We ran HISS on neutral antisite Ga on the Rh sublattice (Ga_Rh) (5-fold site) in GaRh3Y2Ge4 (space group P-4m2) (calculated in a cell of 30 atoms) and found that its density of states within about 0.4 eV of the Fermi energy is 0.281 states/eV per atom.
When a neutral Sc-site vacancy (V_Sc) (14-fold site) in Ga3PdSc4 (space group P4/mmm) (calculated in a cell of 32 atoms) is calculated with DFT-r2SCAN, the density of states within about 0.4 eV of the Fermi energy is 0.525 states/eV per atom.
We ran MS-B86bl on Sn5Ge5Si2 (space group Pm) and found that its density of states within about 0.4 eV of the Fermi energy is 0.058 states/eV per atom.
When Y6As2SbBi3 (space group P-1) is calculated with MS0, the density of states within about 0.4 eV of the Fermi energy is 0.155 states/eV per atom.
When a substitutional Cu impurity at the Ni site (Cu_Ni) in Al9Ni2Sr (space group P6/mmm) (substituted fraction x = 1/12) is calculated with DFT-r2SCAN, the density of states within about 0.4 eV of the Fermi energy is 0.333 states/eV per atom.
We ran r²SCAN-L on a substitutional Cd impurity at the Ta site (Cd_Ta) in 2H-tantalum(IV) sulfide (substituted fraction x = 1/8) (remark: doubtful: the cells may differ in a second way, such as a distortion that only some of them made, so their differences needn't come from the stated change) and found that its density of states within about 0.4 eV of the Fermi energy is 0.546 states/eV per atom.
We ran r²SCAN+rVV10 on a substitutional Ni impurity at the Pd site (Ni_Pd) in Cu2Pd6B (space group Fm-3m) (substituted fraction x = 1/24) (remark: doubtful) and found that its density of states within about 0.4 eV of the Fermi energy is 0.587 states/eV per atom.
We ran DFT-PBEsol on In3AlRh2Ir2Fe4Hf4 (space group Fmm2) and found that its density of states within about 0.4 eV of the Fermi energy is 0.398 states/eV per atom and its ΔH_mix relative to Hf2Fe2IrRhAl2 (P-4m2) and Hf2Fe2IrRhIn2 (P-4m2) is 1.607 meV/atom.
We ran DFT-PBEsol on Ni16Cu2Al27 (space group Cm) (middle impurity pair) and found that its density of states within about 0.4 eV of the Fermi energy is 0.256 states/eV per atom and its pair interaction energy (negative = attractive) is -0.001 eV.
We ran r²SCAN+SOC on a substitutional Zr impurity at the Ta site (Zr_Ta) in Mo2TaTi (space group P4/mmm) (substituted fraction x = 1/8) and found that its density of states within about 0.4 eV of the Fermi energy is 1.207 states/eV per atom.
When a substitutional Ca impurity at the Ta site (Ca_Ta) in 2H-tantalum diselenide (substituted fraction x = 1/8) is calculated with PBEsol+SOC, the density of states within about 0.4 eV of the Fermi energy is 0.590 states/eV per atom.
We ran r²SCAN+rVV10 on AlPdSrBa (space group R3m) and found that its density of states within about 0.4 eV of the Fermi energy is 0.865 states/eV per atom.
We ran AM05 on a substitutional Mg impurity at the In site (Mg_In) in Al3InAu2 (space group P-4m2) (substituted fraction x = 1/4) and found that its density of states within about 0.4 eV of the Fermi energy is 0.300 states/eV per atom.
We ran BEEF-vdW on a neutral Ba-site vacancy (V_Ba) in Bi2SnBa2 (space group P4/mbm) (calculated in a cell of 30 atoms) and found that its density of states within about 0.4 eV of the Fermi energy is 0.474 states/eV per atom.
We ran DFT-HSE06 on a substitutional Sc impurity at the Mo site (Sc_Mo) in MoBaO3 (space group P63/mmc) (substituted fraction x = 1/8) and found that its density of states within about 0.4 eV of the Fermi energy is 0.292 states/eV per atom.
When BiCoLa3 (space group R-3m) is calculated with DFT-r2SCAN, the density of states within about 0.4 eV of the Fermi energy is 0.864 states/eV per atom.
We ran optB88-vdW on MoAl5 (space group P6322) and found that its density of states within about 0.4 eV of the Fermi energy is 0.201 states/eV per atom.
When AlNi2La5 (space group Fmmm) is calculated with DFT-r2SCAN, the density of states within about 0.4 eV of the Fermi energy is 1.057 states/eV per atom.
We ran rSCAN on AlRe2 (space group I4/mmm) and found that its density of states within about 0.4 eV of the Fermi energy is 0.424 states/eV per atom.
When AlAg2 (space group P2/m) is calculated with DFT-r2SCAN, the density of states within about 0.4 eV of the Fermi energy is 0.249 states/eV per atom.
When a substitutional Y impurity at the Pd site (Y_Pd) in In3Pd2 (space group P-3m1) (doped with 5.56% yttrium) is calculated with r²SCAN+rVV10, the density of states within about 0.4 eV of the Fermi energy is 0.306 states/eV per atom.
We ran AM05 on a neutral Zr vacancy (site 3 of 3) in Zr2S3 (space group C2/m) (30-atom cell) and found that its density of states within about 0.4 eV of the Fermi energy is 0.347 states/eV per atom.
We ran DFT-HSE06 on a substitutional Zr impurity at the Ba site (Zr_Ba) (9-fold site) in AuCaBa2 (space group P4mm) (substituted fraction x = 1/16) and found that its density of states within about 0.4 eV of the Fermi energy is 0.832 states/eV per atom.
When ZnNi6Ru (space group P4/mmm) is calculated with optB86b-vdW, the density of states within about 0.4 eV of the Fermi energy is 1.407 states/eV per atom.